Formula  Space group  Method  γ_s [J m⁻²]  Φ [eV]
Mg4NiGe  P4/nbm  r2SCAN, for its lowest face  0.90  3.51
Al4Ga  R-3m  r2SCAN, for its lowest face  0.68  4.19
SnP  I4mm  r2SCAN, for its lowest face  0.35  4.54